DFT results

Q: What does transition-state theory on RPBE//r2SCAN+rVV10 give for the reaction SiH2I2(g) → SiH2I* + I* (dissociative adsorption; the two halves go to neighbouring atoms of two dimers in one row) at whichever two nearby dimer atoms give the lowest path (bare Si and bare Si) on 2×1 reconstruction of the clean Si(001) surface (2.36 nm² cell) (remark: r2SCAN+rVV10 missed its lab check on barriers; a lower path may exist; a state with two lone dangling bonds may have a lower, spin-polarized form)?
A: The log10 r (r in s⁻¹ per free site), from the gas phase at 1 Torr and 400 °C is -2.2, the log10 r (r in s⁻¹ per free site), from the gas phase at 1 Torr and 600 °C is -1.5, the log10 r (r in s⁻¹ per free site), from the gas phase at 1 Torr and 800 °C is -1.0 and the log10 r (r in s⁻¹ per free site), from the gas phase at 1 Torr and 1000 °C is -0.7.

Task: estimate the transition-state theory on RPBE//r2SCAN+rVV10 result for the reaction O-SiMe2(NMe2)* + H2O → O-SiMe(NMe2)(OH)* + CH4 (co-reactant's ligand exchange; following O-H* + SiMe2(NMe2)2 → O-SiMe2(NMe2)* + HNMe2; the grafted Si is bonded to one O of the surface) on OH-terminated α-cristobalite SiO2(101), 4.9 single SiOH/nm² (1.63 nm² cell) (remark: r2SCAN+rVV10 missed its lab check on barriers; a higher saddle may lie on the way).
Answer: log10 r (r in s⁻¹ per free site), from the gas phase at 1 Torr and 100 °C -25.6, log10 r (r in s⁻¹ per free site), from the gas phase at 1 Torr and 200 °C -19.8, log10 r (r in s⁻¹ per free site), from the gas phase at 1 Torr and 300 °C -16.0, log10 r (r in s⁻¹ per free site), from the gas phase at 1 Torr and 400 °C -13.3, common logarithm of the rate constant in s⁻¹ for the adsorbed reactant to cross the barrier at 100 °C -18.7 and common logarithm of the rate constant in s⁻¹ for the adsorbed reactant to cross the barrier at 200 °C -12.1